With one-shot HSE06 on r2SCAN+rVV10 orbitals and geometries, we obtain for a free-standing (-111) slab of monoclinic (P21/c) HfO2 with 5 cation layers (adsorbate density 2 H2O/44 Å² on each face) (remark: the same calculation in r2SCAN+rVV10 missed its lab check) a surface energy (mean of both faces, relative to the crystal and free H2O at 0 K) of 0.2 J/m2 and an energy change from the bare film (per H2O taken up, negative if favorable) of -1.229 eV.